At the MS2 level, Al₃As₂P (I4̄m2) shows a hole effective mass (harmonic mean over directions) of 0.339 m_0. According to GGA-PBEsol, a (010)-oriented TiSi surface (Cmmm) (d_slab = 10.3 Å) has a mean nearest-neighbour (NN) spacing of 2.617 Å, a height difference between the highest and lowest nuclei in the film of 8.368 Å and a minimum nearest-neighbour distance of 2.616 Å. According to PBEsol+D3(BJ), a neutral O monovacancy (site 1 of 5) in LaP₃O₉ (C222₁) (26 atoms per supercell, pure elements as reference) (remark: doubtful: it includes the strain energy of another functional's geometry) has a defect formation enthalpy ΔHf of 3.88 eV. At the PBEsol+D3(BJ) level, KAlTe2 (I4/mcm) shows a volume per atom of 28.8 A^3/atom. At the GGA-PBEsol level, Hf substituting for Ti (site 2 of 3) in Ti4Nb3Al9 (P4/mmm) (1 in 8) shows an a of 5.623 Å, a unit-cell edge length c of 8.153 Å, an average nearest-neighbor distance at the 12-coordinate dopant site of 2.877 Å and a change in cell volume per atom of 1.011 %. At the GGA-PBE level, a (100)-oriented Ag₃Cl₂Br surface (Immm) (d_slab = 8.0 Å) shows an ionization energy of 5.79 eV. According to LDA, SnGe (Pmma) has a near-Fermi-level density of states (DOS, window half-width ≈ 0.4 eV) of 0.089 states/eV per atom. According to LDA, neutral As on the Sn site in rock-salt SnAs (periodic cell with 32 atoms) has a near-Fermi-level density of states (DOS, window half-width ≈ 0.4 eV) of 0.357 states/eV per atom. According to PET-OMat-S (machine-learned potential), Ni₆CuIn₃Au₂ (Pmm2) has a Hill shear modulus of 39.81 GPa, a Hill Young's modulus EH of 107.3 GPa, a maximum zone-centre vibrational frequency of the computational cell of 259.1 1/cm, a Hill-averaged Poisson ratio of 0.348, a longitudinal wave velocity of the polycrystalline aggregate of 4.192 km s⁻¹ and a transverse wave speed cT in a polycrystalline solid of 2.023 km s⁻¹. According to r²SCAN+D3(BJ), the (100) surface of stishovite (SiO₂) (d_slab = 6.4 Å) (remark: doubtful: it includes the strain energy of another functional's geometry) has an E_surf of 1.64 J/m². When SiO2 (phase not stated) is measured, the mean surface energy is 0.307 J/m² (silica). According to GGA-PBEsol, TiIn (P4/mmm) has a formation energy from the elements of -0.22 eV/atom. According to GGA-PBEsol, a (110)-oriented HfTiSi₂ surface (Pmc2₁) (d_slab = 9.0 Å) has an E_surf of 2.34 J/m².